LDA run on trigonal Hf2SnS4Se2 (P-3m1), P dopant on a Se site (PSe), 1 in 8 (remark: doubtful) finished: total spin magnetic moment of the cell = 0.431 μ_B, largest on-site spin moment = 0.108 μ_B
MS0 run on rhombohedral CaB2SnO6 (R-3), neutral Ca vacancy (VCa), 40-atom cell finished: total spin magnetic moment of the cell = 2 μ_B, largest on-site spin moment = 0.183 μ_B
r²SCAN run on rhombohedral Al4B3P3As4 (R3m), neutral P vacancy (VP) (site 1 of 3), 56-atom cell (remark: doubtful) finished: total spin magnetic moment of the cell = 1 μ_B
HSE06 run on orthorhombic CaZrO3 (Pnma), Gd substituting for Ca, 1 in 8 (remark: doubtful) finished: total spin magnetic moment of the cell = 6.25 μ_B, largest on-site spin moment = 6.921 μ_B
PBEsol+SOC run on rhombohedral Li3CuCl4 (R3m), O dopant on a Cl site (OCl) (site 4 of 4), 1 in 16 finished: total spin magnetic moment of the cell = 0.990 μ_B, largest on-site spin moment = 0.302 μ_B, magnitude of the largest atomic orbital magnetic moment = 0.135 μ_B
SCAN+rVV10 run on Mg2ZrTiO6 (P4mm), In substituting for Ti, 1 in 4 (remark: doubtful: the moment doesn't fit the electron count, so bands are partly filled on this k-mesh) finished: total spin magnetic moment of the cell = 0.777 μ_B, largest on-site spin moment = 0.535 μ_B
rev-vdW-DF2 run on C40 CrSi2, Fe dopant on a Si site (FeSi), 1 in 18 finished: total spin magnetic moment of the cell = 3.998 μ_B, largest on-site spin moment = 2.236 μ_B
PBEsol run on tetragonal SiS2 (I-42d), Fe dopant on a Si site (FeSi), 6.25% Fe finished: total spin magnetic moment of the cell = 4 μ_B, largest on-site spin moment = 2.743 μ_B
r²SCAN run on AlB2 (P6/mmm), Cr substituting for Al, 12.5% Cr (remark: doubtful) finished: total spin magnetic moment of the cell = 1.956 μ_B, largest on-site spin moment = 2.047 μ_B
r²SCAN run on CdZn4S2Se3 (Imm2), F substituting for S (next to 4 Zn), 1 in 6 finished: total spin magnetic moment of the cell = 1 μ_B, largest on-site spin moment = 0.107 μ_B
PBEsol run on Cs6Fe2O5 (Cm), Cr substituting for Fe (site 1 of 2), 1 in 4 finished: total spin magnetic moment of the cell = 2 μ_B, largest on-site spin moment = 2.947 μ_B
PBEsol run on triclinic CsLi2YBr6 (P1), Cd dopant on a Li site (CdLi) (site 2 of 2), 1 in 6 finished: total spin magnetic moment of the cell = 1 μ_B, largest on-site spin moment = 0.368 μ_B
PBEsol+SOC run on cubic MgO2, Bi dopant on a Mg site (BiMg), 1 in 16 finished: total spin magnetic moment of the cell = 0.999 μ_B, largest on-site spin moment = 0.388 μ_B, magnitude of the largest atomic orbital magnetic moment = 0.000 μ_B
vdW-DF-cx run on trigonal Ga4Al4As5Sb3 (P3m1), Sn dopant on a Ga site (SnGa) (site 2 of 4), 1 in 12 (remark: doubtful) finished: total spin magnetic moment of the cell = 0.237 μ_B, largest on-site spin moment = 0.041 μ_B
optPBE-vdW run on KNbP2O8 (C2/c), Ge substituting for P, 1 in 8 finished: total spin magnetic moment of the cell = 1 μ_B, largest on-site spin moment = 0.556 μ_B
r2SCAN+rVV10 run on MnRh2S4 (I41/amd), Al substituting for Rh, 1 in 8 finished: total spin magnetic moment of the cell = 0.000 μ_B, largest on-site spin moment = 4.162 μ_B
LDA run on Sr2CaI6, neutral Sr vacancy (VSr) in a sheet, 45-atom cell finished: total spin magnetic moment of the cell = 2 μ_B, largest on-site spin moment = 0.460 μ_B
LDA run on AlSb, Ni dopant on an Al site (NiAl), 1 in 27 (remark: doubtful: the moment doesn't fit the electron count, so bands are partly filled on this k-mesh) finished: total spin magnetic moment of the cell = 1.25 μ_B, largest on-site spin moment = 0.534 μ_B
PBEsol run on kagome-staircase Ni3V2O8, Al dopant on a vanadium site (Al_V), 1 in 4 finished: total spin magnetic moment of the cell = 10 μ_B, largest on-site spin moment = 1.450 μ_B
PBEsol run on rhombohedral Na2LiTlCl6 (R3), neutral Cl vacancy (VCl) (site 1 of 2), 40-atom cell finished: total spin magnetic moment of the cell = 1 μ_B, largest on-site spin moment = 0.257 μ_B
AM05 run on Hf2GeSiO8 (C2), La substituting for Hf (site 1 of 2), 1 in 4 finished: total spin magnetic moment of the cell = 0.989 μ_B, largest on-site spin moment = 0.184 μ_B
HSE06 run on tetragonal Cu3AsSe4 (I-42m), Fe dopant on an As site (FeAs), 1 in 4 finished: total spin magnetic moment of the cell = 3.195 μ_B, largest on-site spin moment = 3.717 μ_B
r2SCAN+rVV10 run on Ca2CoCuN2 (Pmmm), Ni substituting for Co, 1 in 4 finished: total spin magnetic moment of the cell = 1 μ_B, largest on-site spin moment = 1.442 μ_B
r2SCAN+SOC run on Cs2ZrI3Cl3 (Fmm2), Te substituting for Cl (site 2 of 2), 16.7% Te finished: total spin magnetic moment of the cell = 0.964 μ_B, largest on-site spin moment = 0.421 μ_B, magnitude of the largest atomic orbital magnetic moment = 0.104 μ_B